First-principles data

When Si replacing Al in Sc3InAl2N6 (space group Pmmm) (1-in-8 replacement) is calculated with r2SCAN+SOC, the theoretical widest gap near the Fermi level is 1.335 eV and the theoretical gap between filled and empty levels is 0.000 eV.
When a neutral missing O atom in InAsO4 (space group I4_1/amd) (36-atom supercell) is calculated with HSE06 (remark: doubtful), the theoretical widest gap near the Fermi level is 2.792 eV and the theoretical gap between filled and empty levels is 2.792 eV.
When a neutral missing Ga atom in ordered Sc0.5Ga0.5N (space group C2/m) (32-atom supercell) is calculated with r2SCAN+D3(BJ)-ATM, the theoretical widest gap near the Fermi level is 1.835 eV and the theoretical gap between filled and empty levels is 0.000 eV.
We ran HSE06 on P replacing C (site 2 of 2) in LiC2O2 (space group C2/m) (1-in-20 replacement) and found that its theoretical widest gap near the Fermi level is 1.876 eV, its theoretical gap between filled and empty levels is 1.876 eV, its net spin moment of the cell is 1 μB and its largest spin moment on one atom is 0.125 μB.